{"formula": "Rh2SnGe", "sg": "P21/c, no. 14", "xc": "DFT-r2SCAN", "states at the Fermi level per eV per atom of its element (Rh 4d)": 0.43, "states at the Fermi level per eV per atom of its element (Sn 5s)": 0.052, "states at the Fermi level per eV per atom of its element (Sn 5p)": 0.34, "states at the Fermi level per eV per atom of its element (Ge 4s)": 0.051, "states at the Fermi level per eV per atom of its element (Ge 4p)": 0.32}